With r²SCAN+rVV10, we obtain for Se3Si2TeY6 (space group C2/m, #12) a Si-site Vzz of 0.26 ×10²¹ V/m², a (Vxx − Vyy)/Vzz at the Si site of 0.08, a Te-site Vzz of 2.75 ×10²¹ V/m² and a (Vxx − Vyy)/Vzz at the Te site of 0.69.

Calculations on Rh2TaZn (space group I4/mmm, #139) with r2SCAN yield an absorption cross section per particle volume (C_abs/V) for a small sphere immersed in water, 400 to 700 nm of 9.5 μm²/μm³ and an absorption cross section per particle volume (C_abs/V) for a small sphere immersed in water, 700 to 1350 nm of 4.6 μm²/μm³.

With r2SCAN, we obtain for Ba2BiCoO6 (space group I4/mmm, #139) a θCW of -511 K.

With r2SCAN, we obtain for rock-salt zinc monoxide a number of 3d electrons per zinc atom in filled states of 9.9, a mean energy of the filled zinc 3d states measured from the valence band edge of -4.82 eV, a number of 2p electrons per oxygen atom in filled states of 5.4 and a mean energy of the filled oxygen 2p states measured from the valence band edge of -3.09 eV.

Calculations on Be2H8LaNa (space group P-3, #147) with r2SCAN yield a mean Na Bader volume of 10.2 Å^3, a mean La Bader volume of 20.1 Å^3, a mean Be Bader volume of 2.1 Å^3 and a mean H Bader volume of 12.1 Å^3.

With r2SCAN, we obtain for AmZrF6 (space group Cmme) an absolute local spin moment on Am including SOC of 6.13 Bohr magnetons and a spin contribution to the total magnetic moment with SOC of 6.87 μB per formula unit.

With r²SCAN+rVV10, we obtain for As4HfLa3 (space group Cmmm, #65) a mean La Bader volume of 22.4 Å^3, a mean Hf Bader volume of 15.8 Å^3 and a mean As Bader volume of 32.0 Å^3.

Calculations on BaSe2Zn (space group Pnma, #62) with r²SCAN+rVV10 shifted to the HSE06 gap yield a na(589 nm) of 2.46, an index of refraction for b-polarized light (589 nm) of 2.50 and a nc(589 nm) of 2.44.

Calculations on GePb5Se6 (space group C2/m, #12) with r²SCAN+rVV10 yield a mean Pb Bader volume of 25.5 Å^3, a mean Ge Bader volume of 19.5 Å^3 and a mean Se Bader volume of 31.1 Å^3.

With r²SCAN+U, we obtain for CaEuRb2Sb2 (space group P-4m2, #115) a molecular-field ordering temperature of 28 K and a θCW of -30 K.

Calculations on CuNi6Pt5 (space group Immm, #71) with r2SCAN yield an absolute local spin moment on Ni including SOC of 0.89 Bohr magnetons, an absolute local spin moment on Pt including SOC of 0.35 Bohr magnetons and a spin contribution to the total magnetic moment with SOC of 6.65 μB per formula unit.

With r2SCAN, we obtain for LaO4Sc2 (space group Cmcm, #63) an ε1 at 633 nm of 0.68 and an ε2 at 633 nm of 0.97.

Calculations on InTi5 (space group Cmmm, #65) with r2SCAN yield a C11 of 135 GPa, a C12 of 97.2 GPa, a C13 of 94.2 GPa, a C22 of 138 GPa, a C23 of 89.5 GPa and a C33 of 139 GPa.

With r2SCAN, we obtain for AlEr (space group Pbcm, #57) a mean Er Bader volume of 18.9 Å^3 and a mean Al Bader volume of 26.3 Å^3.

With r2SCAN, we obtain for Ba4NbO12Ru3 (space group R-3m, #166) a volumetric mass density of 6.87 g/cm^3.

With r2SCAN, we obtain for GeLiMgNa (space group F-43m, #216) an average Na Bader charge of 0.76 e, an average Li Bader charge of 0.86 e, an average Mg Bader charge of 1.41 e and an average Ge Bader charge of -3.02 e.